## C10H4P2S2 (space group P21/c)
rVV10 results
mean electron effective mass: 1.08 m_e